Calculated properties

At the r²SCAN+rVV10 level, TbH₂Br (R3̄m) shows a m_h (∥ ab) of 0.18 m₀. At the r²SCAN+rVV10 level, PbLiRbS₂ (C2/m) shows a hole effective mass at 3 degrees from the crystallographic a direction of 1.4 m₀, a hole effective mass along the b axis of 2.1 m₀ and a hole effective mass at 3° from the c* axis of 18 m₀. At the r²SCAN+rVV10 level, GaCl₃ (C2/m) shows a hole effective mass along the b axis of 1.8 m₀, a hole band mass in a direction inclined at 4° to [001] of 8.4 m₀ and an effective mass of holes at 4° to the bc-plane normal of 15 m₀. According to r²SCAN, chalcopyrite-type SnZnP₂ has a m_h (∥ ab) of 0.41 m₀ and a c-axis hole mass m_h,c of 0.42 m₀. According to r²SCAN+rVV10, RuHF₅ (C2/c) has a c-axis hole mass m_h,c of 2.7 m₀ and a hole effective mass along the b axis of 20 m₀. According to r²SCAN+rVV10, C13H11Br2NO (P-1) has a hole mass along an axis tilted 2° from [011] of 4.4 m₀, a hole mass along an axis tilted 16° from [111̄] of 5.7 m₀ and a hole mass along an axis tilted 19° from [11̄1] of 8.1 m₀. According to r²SCAN+rVV10, NpTl₄S₄ (C2/m) has a hole effective mass at 10 degrees from the crystallographic a direction of 0.50 m₀, a hole effective mass along the b axis of 0.71 m₀ and a hole effective mass at 10° from the c* axis of 3.9 m₀. At the r²SCAN level, ThHfN2Te (P21/m) shows a hole effective mass along the b axis of 0.26 m₀, an effective mass of holes in the [101] direction of 1.6 m₀ and a hole mass along an axis tilted 4° from [101̄] of 5.2 m₀.